Simulation summary

rev-vdW-DF2 run on reaction MoCp2* + H* → Mo(Cp)* + CpH* on Mo(111) (remark: the saddle is only one stage's, and another may be higher; DFT didn't follow the whole path) finished: dTS(Mo-C), breaking bond = 3.23 Å, transition-state C–H distance for the bond being formed = 1.21 Å, magnitude of the TS imaginary frequency with the slab atoms held fixed = 265 cm-1, net atomic Bader charges summed over the adsorbate in the transition state = -1.26 e, zero-point energy contribution to the forward activation barrier = 0.00 eV